Simulation summary

According to GFN1-xTB (tight binding), a sheet of NbSSe (in-plane ε_xx = ε_yy = +1%) has a lowest optical phonon at the zone centre (negative if imaginary) of 136.4 cm⁻¹.

At the PBE+rVV10L level, KYF₂I₂ (R3m) (remark: doubtful) shows a mean electron mass of 3.56 m_e.

At the rSCAN level, Sn₃S₂Se (C2/m) shows a calculated smallest direct gap of 0.330 eV.

At the PET-OMat-S (machine-learned potential) level, a sheet of MoSe2 shows a mean in-plane Young's modulus of the sheet of 91.86 N/m.

At the PET-OMat-S (machine-learned potential) level, PtNiGeSi (Pm) (+1% biaxial strain parallel to (100)) shows a volume of 14.6 Å³/atom.

According to hybrid DFT (HSE06), Hf₂SiGeO₈ (P2/m) has a calculated band gap of 3.50 eV.

According to DFT (PBEsol), Mn₂OS (P2₁/m) has a largest spin moment on one atom of 3.960 μB.

According to GFN1-xTB (tight binding), copper monobromide (CuBr) (Pa3̄) (at p = 4 GPa) has a lowest optical phonon at the zone centre (negative if imaginary) of 39.61 cm⁻¹.

At the PBE0@PBE level, a sheet of molybdenum(IV) sulfide (MoS₂) shows a calculated smallest direct gap of 2.975 eV.

At the DFT-LDA level, Ti3Co3Ge2Si (P-6) (remark: doubtful: it includes the strain energy of another functional's geometry) shows an energy of formation of -0.75 eV/atom.

According to DFT (PBE), MgCd₂S₂Se (P3m1) has a lowest optical phonon at the zone centre (negative if imaginary) of 40.46 cm⁻¹.

According to DFT (PBE), CaCdSn₂ (P4/mmm) has a volume of 26.2 Å³/atom.

At the DFT (PBEsol) level, Hf₄N₃ (I4/mmm) (+1.5% uniaxial deformation along [001]) shows a volume of 13.1 Å³/atom.

At the HSE06@PBE level, BaSnS2 (P21/c) shows a calculated band gap of 2.29 eV. When it is measured, the band gap is 2.4 eV (monoclinic).

According to WC, SiSn (Fmmm) (-3.6% biaxial strain parallel to (010)) has a calculated band gap of 0.00 eV.

At the DFT (PBE) level, InGa₂BN₄ (Pm) shows a lattice constant a of 5.141 Å, a lattice constant b of 3.181 Å, a lattice constant c of 5.494 Å, a density of 5.936 g/cm³, a mean distance to the nearest neighbour of 1.785 Å and a β of the conventional cell of 90.97 °.